Computed values

Q: What does DFT-r2SCAN give for an O atom (bonded to 1 In and 3 Zn; 2.56 Å from the defect) at interstitial H (charge -1; as H on metal; nearest metals Zn at 1.8 Å, In at 1.9 Å, Zn at 2.0 Å, Zn at 3.0 Å and In at 3.1 Å) in amorphous indium-zinc oxide (1:1 In:Zn) (remark: such values missed their lab check; a learned potential made the glass; it may ionize in a larger cell; usually not the lowest form at this charge; the sign means little, as η is near 1)?
A: The electric quadrupole coupling constant C_Q of the O-17 nucleus is -1.86 MHz and the quadrupolar asymmetry parameter η_Q is 0.93.

Q: What does HSE06 on r²SCAN geometries give for an O atom (bonded to 1 In, 1 Ga and 1 Zn; 3.91 Å from the defect) at an O vacancy holding one H (charge +1; as H on metal; the missing O was bonded to 2 In, 1 Ga and 1 Zn; nearest metals Zn at 2.1 Å, Ga at 2.2 Å, In at 2.6 Å, In at 2.7 Å and Ga at 3.3 Å) in low-density a-InGaZnO4 (ρ = 4.75 g/cm³) (remark: such values missed their lab check; a learned potential made the glass)?
A: The electric quadrupole coupling constant C_Q of the O-17 nucleus is 4.95 MHz.

Task: estimate the HSE06 on r²SCAN geometries result for an O atom (bonded to 3 Zn; to 1 Ga and 3 Zn without the defect; 2.87 Å from the defect) at an O vacancy holding one H (charge -1; as H on metal; the missing O was bonded to 2 Ga and 2 Zn; nearest metals Ga at 1.1 Å, Ga at 1.7 Å, Zn at 2.5 Å, Ga at 3.2 Å and Zn at 3.4 Å) in amorphous gallium-zinc oxide (2:1 Ga:Zn) (remark: such values missed their lab check; a learned potential made the glass; metals trap two of the electrons, and in HSE06 such forms are almost never as stable as charge +1; includes a lasting rearrangement of the glass).
Answer: electric quadrupole coupling constant C_Q of the O-17 nucleus 4.12 MHz

Q: What does HSE06 on r²SCAN geometries give for an O atom (bonded to 1 In and 2 Ga; 3.22 Å from the defect) at an O vacancy (charge +2; the missing O was bonded to 1 In and 2 Ga; nearest metals In at 1.8 Å, Ga at 1.9 Å, Ga at 2.2 Å, Ga at 3.5 Å and Zn at 3.7 Å) in amorphous InGaZnO_x (In/Ga/Zn molar ratio 1/2/1) (remark: such values missed their lab check; a learned potential made the glass; includes a lasting rearrangement of the glass)?
A: The electric quadrupole coupling constant C_Q of the O-17 nucleus is 4.71 MHz.

Task: estimate the DFT-r2SCAN result for an O atom (bonded to 1 In and 3 Zn; 2.62 Å from the defect) at an O vacancy holding two H (charge +2; as one H on metal and a hydroxyl; the missing O was bonded to 1 Ga and 3 Zn; nearest metals Ga at 1.7 Å, Zn at 2.1 Å, Zn at 2.2 Å, Zn at 2.7 Å and Ga at 3.0 Å) in amorphous In-Ga-Zn oxide (In:Ga:Zn = 1:3:2) (remark: such values missed their lab check; a learned potential made the glass; includes a lasting rearrangement of the glass).
Answer: electric quadrupole coupling constant C_Q of the O-17 nucleus -2.34 MHz and quadrupolar asymmetry parameter η_Q 0.89

Q: What does LAK on r²SCAN geometries give for an O atom (bonded to 2 In, 1 Ga and 1 Zn; to 2 In and 1 Ga without the defect; 2.76 Å from the defect) at an O vacancy (charge 0; the missing O was bonded to 3 In and 1 Zn; nearest metals In at 1.8 Å, Zn at 1.8 Å, In at 2.5 Å, In at 3.1 Å and Zn at 3.6 Å) in amorphous InGaZnO_x (In/Ga/Zn molar ratio 4/2/3) (remark: such values missed their lab check; a learned potential made the glass)?
A: The electric quadrupole coupling constant C_Q of the O-17 nucleus is 2.66 MHz.

Q: What does LAK on r²SCAN geometries give for an O atom (bonded to 2 In and 2 Ga; to 2 In and 1 Ga without the defect; 3.99 Å from the defect) at interstitial H (charge -1; as a hydroxyl; nearest metals Ga at 2.5 Å, In at 2.6 Å, Ga at 2.7 Å, In at 2.7 Å and In at 3.5 Å) in amorphous In-Ga oxide (In:Ga = 1:2) (remark: such values missed their lab check; a learned potential made the glass; metals trap two of the electrons, and in HSE06 such forms are almost never as stable as charge +1; includes a lasting rearrangement of the glass)?
A: The electric quadrupole coupling constant C_Q of the O-17 nucleus is 2.39 MHz.

Q: What does LAK on r²SCAN geometries give for an O atom (bonded to 1 In and 3 Zn; 1.89 Å from the defect) at an O vacancy (charge +2; the missing O was bonded to 1 In and 3 Zn; nearest metals Zn at 2.0 Å, Zn at 2.3 Å, In at 2.6 Å, Zn at 2.7 Å and Zn at 3.3 Å) in amorphous In-Zn oxide (In:Zn = 1:3) (remark: such values missed their lab check; a learned potential made the glass)?
A: The electric quadrupole coupling constant C_Q of the O-17 nucleus is 2.20 MHz.

Task: estimate the DFT-r2SCAN result for an O atom (bonded to 4 Zn at 1.97 to 2.07 Å) in amorphous InGaZnO_x (In/Ga/Zn molar ratio 1/1/4) (non-defective cell, melt-quench realization 3) (remark: such values missed their lab check; a learned potential made the glass; the sign means little, as η is near 1).
Answer: electric quadrupole coupling constant C_Q of the O-17 nucleus 3.31 MHz and quadrupolar asymmetry parameter η_Q 0.97

Task: estimate the HSE06 on r²SCAN geometries result for an O atom (bonded to 2 In and 1 Ga at 1.81 to 2.09 Å) in amorphous InGaZnO_x (In/Ga/Zn molar ratio 2/1/1) (non-defective cell, melt-quench realization 5) (remark: such values missed their lab check; a learned potential made the glass).
Answer: electric quadrupole coupling constant C_Q of the O-17 nucleus 4.57 MHz

Q: What does LAK on r²SCAN geometries give for an O atom (bonded to 2 Ga; 2.83 Å from the defect) at interstitial H (charge -1; as a hydroxyl; nearest metals Ga at 2.3 Å, In at 2.5 Å, In at 2.8 Å, In at 3.1 Å and In at 3.4 Å) in amorphous indium-gallium oxide (1:1 In:Ga) (remark: such values missed their lab check; a learned potential made the glass; metals trap two of the electrons, and in HSE06 such forms are almost never as stable as charge +1; includes a lasting rearrangement of the glass; the sign means little, as η is near 1)?
A: The electric quadrupole coupling constant C_Q of the O-17 nucleus is 4.87 MHz.

Task: estimate the HSE06 on r²SCAN geometries result for an O atom (bonded to 2 Ga and 1 Zn; 2.56 Å from the defect) at an O vacancy holding two H (charge 0; as two H on metals; the missing O was bonded to 2 In and 1 Ga; nearest metals In at 1.8 Å, Ga at 2.1 Å, In at 2.4 Å, Ga at 3.1 Å and Zn at 3.4 Å) in amorphous InGaZnO_x (In/Ga/Zn molar ratio 3/1/2) (remark: such values missed their lab check; a learned potential made the glass; includes a lasting rearrangement of the glass).
Answer: electric quadrupole coupling constant C_Q of the O-17 nucleus 5.82 MHz